First-principles data

crystal; system; functional; remark; surface reaction barrier starting from the adsorbed state [eV]; transition-state energy referenced to the reactants at infinite separation [eV]
H-terminated Si(110) (one H per top-layer Si atom); reaction Si-H* + GeH4 → Si-GeH3* + H2, 1.25 nm² surface unit cell; optB88-vdW//r2SCAN+rVV10; r2SCAN+rVV10 missed its lab check on barriers; 2.26; 2.04